{"formula": "TaS2 (tantalum disulfide)", "case": "nanosheet", "xc": "GGA-PBE", "softest optical mode frequency at q = 0 (negative if unstable) [cm-1]": 216.6}
{"formula": "spinel MnO4Rh2", "xc": "PW91", "magnetic moment [μ_B/atom]": 0.00}
{"formula": "orthorhombic CrKLaO3", "sg": "Imm2, No. 44", "case": "on the lattice of KYCrO3", "xc": "HSE", "magnetic moment [μ_B/atom]": 0.67}
{"formula": "monoclinic GeNi3O4", "sg": "Cm, No. 8", "case": "+1% uniaxial strain along [001]", "xc": "rev-vdW-DF2", "distance from O to its farthest first-shell neighbor [angstrom]": 2.316, "⟨ε_⊥⟩ [%]": -0.316}
{"formula": "Mg4PI5", "sg": "P-62m", "xc": "GGA-PBE", "formation energy [eV per atom]": -0.92}
{"formula": "monoclinic ordered GaP0.2As0.6Sb0.2", "sg": "Cm, No. 8", "case": "on the lattice of In5PAs3Sb", "xc": "revPBE", "calculated energy band gap [eV]": 0.00}
{"formula": "Pd5InSn", "sg": "R3m", "xc": "PET-MAD-S 1.6 (machine-learned potential)", "elastic stiffness constant C11 [GPa]": 137.1, "elastic stiffness constant C12 [GPa]": 164.8, "elastic stiffness constant C13 [GPa]": 89.91, "elastic stiffness constant C33 [GPa]": 154.1, "elastic stiffness constant C44 [GPa]": -11.09}
{"formula": "tetragonal AlLa6Mg", "sg": "P4/mmm, No. 123", "case": "+2% uniaxial strain along [001]", "xc": "PW91", "DOS near E_F (about ±0.2 eV) [states/eV per atom]": 1.309}